Calculations on monoclinic (P21/c) Hf0.5Zr0.5O2 with Al on 3.12% of the cation sites and H on 1.56% of the anion sites (stress-free, one quasi-random Zr16Hf15AlO63H cell) with r²SCAN+rVV10 yield a beta angle of the monoclinic unit cell of 99.3 degrees and a volume/cation of 34.60 Å³.

Calculations on a Si vacancy with 4 added H atoms near the Si₄O₅N₂/Si(001) interface (1.0 Å into the Si from interface 1) with r2SCAN (remark: one site in one model; shallow levels aren't counted) yield a most stable charge state over the full Si bandgap of 0.00 e.

Calculations on the band of the bend of NH bonded to Al and Hf (mixed with the bend of NH bonded to three Al; the higher in wavenumber of 2 such; one mode per cell) at the reacting site before the step N-H* + N-Hf(NH2)3* → (N)2Hf(NH2)2* + NH3 (earlier: HfCl4 binds at N-H and loses Cl as HCl, then NH3 replaces the grafted group's Cl with NH2, releasing HCl (three times)) on (10-10) face of AlN whose topmost Al atoms each carry one NH₂ and whose topmost N atoms each carry one H (0.9 nm² cell) with r²SCAN+rVV10 yield a harmonic vibrational wavenumber ν̃ of 906 cm⁻¹.

With ωB97X-D3(BJ), we obtain for the reactant complex of the gas-phase reaction Si(CH3)3(OCH3) + SiCl(OSiH3)3 → SiCl(CH3)3 + Si(OCH3)(OSiH3)3 (singlet; second reactant: a molecular model of a chloride; surface modeled: silica) a Si–O separation for the bond created by the reaction of 3.35 Å and a Si-O MBO (bond formed on reaction) of 0.00.

With LDA, we obtain for vacancy-compensated Al-doped Hf₀.₂₅Zr₀.₇₅O₂ in the antipolar Pbca structure, 12.5% Al on cation sites, 3.12% V_O on O sites (stress-free, one quasi-random Zr21Hf7Al4O62 cell) (remark: not checked against measurements; a more distorted form of the stress-free polar phase is lower) a ΔE relative to the polar Pca2_1 phase of -3.5 meV per formula unit.

Calculations on Al-vacancy defect near the interface between Al₂O₃ and Al₀.₂₅Ga₀.₇₅N(0001) (6.0 Å into the Al0.25Ga0.75N from interface 1, the Ga face, (0001), of Al0.25Ga0.75N against Al2O3, at a site bonded to 4 N) with r2SCAN (remark: one site in one model; one charge is only metastable; the defect moves or rebonds away from this site; the same calculation in HSE06 missed its lab check) yield an Et − Ev (+4/+3), Al₀.₂₅Ga₀.₇₅N of -0.36 eV.

With PBEsol on HSE06 geometries, we obtain for the Rh_{Ti} defect in rutile TiO₂ (P4₂/mnm) (charge +2, spin 3/2, about C2 symmetry, nucleus: O with 3 Ti at 1.95 to 1.98 Å, 3.53 Å from the atom with the most spin, mean of 4 alike) (remark: the ground state is unsure) a Fermi contact hyperfine coupling a_iso of ¹⁷O of -1.03 MHz, a ¹⁷O anisotropic HFCC A_aniso (A∥ = A_iso + 2A_aniso) of -0.67 MHz, a ¹⁷O quadrupole coupling constant of 1.15 MHz and an atomic spin population (Voronoi partitioning) of 0.022 electrons.

Calculations on the gas-phase protolysis Al(CH3CH(CH3)O)(CH3)2 + CH3C(O)OH → Al(CH3CH(CH3)O)(CH3C(O)O)(CH3) + CH4 with ωB97M-V//ωB97X-D3(BJ) (remark: this method missed its lab check on activation energies) yield a ΔH‡ (298 K, singlet path, vs. separated reactants) of -74.1 kJ mol⁻¹.

With PBE0-D3(BJ)//ωB97X-D3(BJ), we obtain for gaseous ScCl3(py) (name: trichloro(pyridine)scandium) (remark: not checked against measurements) an IP_vert of 10.07 eV, an IE_ad of 9.53 eV, a vertical EA of 1.11 eV, an adiabatic electron affinity (EA_a) of 1.56 eV and a vertical photodetachment energy of the anion of 1.90 eV.

With PW6B95-D3(BJ)//ωB97X-D3(BJ), we obtain for the gas-phase silylation MoH2(EtCp)2 + SiH4 → MoH(EtCp)2(SiH3) + H2 (remark: not checked against measurements) a H(products) − H(reactants) at 298 K of -40.3 kJ mol⁻¹.

With r²SCAN with semicore states, we obtain for an In atom (bonded to 5 O at 2.03 to 2.42 Å) in amorphous In2O3 (defect-free, quenched sample 6) (remark: such values missed their lab check, which had only other elements; a learned potential made the glass) a ¹¹⁵In NQCC (C_Q) of 149 MHz.

With r2SCAN, we obtain for an O atom (bonded to 4 In; 3.25 Å from the defect) at an O vacancy with one H 2.2 Å away (charge -1; as H on metal; the missing O was bonded to 2 In and 1 Zn; the metals nearest to the vacant site are In at 1.6 Å, Zn at 1.7 Å, In at 2.4 Å, Ga at 3.3 Å and In at 3.5 Å) in amorphous 3:1:1 indium-gallium-zinc oxide (remark: not checked against measurements; a learned potential made the glass; it may ionize in a larger cell; metals trap two of the electrons, and in HSE06 such forms are almost never as stable as charge +1; without the cell's charged background, about 0.2 eV higher per unit of positive charge; with the core hole its sign may differ) an O 1s binding energy shift without final-state effects, relative to the O average in the defect-free film of 0.06 eV and an O 1s binding energy shift in the initial-state approximation, relative to the same atom without the defect of -0.09 eV.